DFT-r2SCAN predicts that CoSn$_2$Ge in Cmce has an energy of formation of 0.1 eV/atom.